Calculated properties

Within RPBE//rev-vdW-DF2, the reaction Al(CH3)* → Al* + CH3* on Ru(10-11) (remark: this method puts whole depositions too far uphill) is found to have a ΔE_rxn (species adsorbed separately) of 0.31 eV.

Within ωB97M-V//r2SCAN+rVV10, the reaction [C4H8O]H* + Ru(EtCp)2 → [C4H8O]Ru(EtCp)* + EtCpH (Ru(EtCp)2 = bis(ethylcyclopentadienyl)ruthenium) at a full inhibitor layer of butanal (bound by butanal + H* → C4H9O*; 3.0 per nm²) on hydroxylated m-ZrO2(-111) with 4.5 bridging OH/nm² (1.33 nm² cell) (remark: not checked against measurements) is found to have a reaction energy from the separated reactants to the adsorbed products of 1.12 eV.

the reaction CH2CNHCH2* → CH2CNHCH* + H* on Co/Si-terminated CoSi(100) was studied in rev-vdW-DF2 (remark: not checked against measurements), where its ΔE_rxn (species adsorbed separately) equals 0.05 eV.

Within rev-vdW-DF2, the reaction Co(tmeda)Cl2* + Si* → Co(tmeda)Cl* + SiCl* on Si-terminated CoSi2(111) (tmeda: tetramethylethylenediamine) (remark: this method puts whole depositions too far uphill) is found to have a ΔE_rxn (species adsorbed separately) of -1.22 eV.

Within rev-vdW-DF2//r2SCAN+rVV10, the reaction Mo(CO)6 → Mo(CO)6* (between the inhibitors) at a full inhibitor layer of C6H6 (bound by C6H6 → C6H5* + ½ H2; 2.6 per nm²) on Mo(110) (clean surface) (1.54 nm² cell) (remark: not checked against measurements; the inhibitors move aside, over an unknown barrier) is found to have a reaction energy from the separated reactants to the adsorbed products of -2.27 eV.

the reaction CpH* → (Cp)* + H* on Ni-terminated δ-Ni2Si(100) (axes b < a < c) was studied in r2SCAN+rVV10//rev-vdW-DF2 (remark: not checked against measurements), where its ΔE_rxn (species adsorbed separately) equals 0.43 eV.

the elementary step CH3* + O* → CH2* + OH* on Co(0001) was studied in optB88-vdW//rev-vdW-DF2 (remark: not checked against measurements), where its ΔE_rxn (species adsorbed separately) equals 0.43 eV.

The reaction La-O + H2O → La-OH + H-O of one molecule with one La-O bond in amorphous LaAlO3 (at one 2.67 Å bond picked as typical, with the attacked La bonded to 7 O, and the leaving O to 1 Al and 3 La at angles of 100°, 102° and 103° to the bond) was studied in PBE0-D3(BJ) on r2SCAN+rVV10 geometries (remark: the same calculation in r2SCAN+rVV10 missed its lab check on reaction energies; a learned potential made the glass; other bonds change too; the search is unsure in glasses with a metal; the molecule falls apart with no barrier; includes a lasting rearrangement of the glass), where its net reaction energy E_rxn (reference: molecule in vacuum and empty glass matrix, negative values favorable) equals -0.23 eV.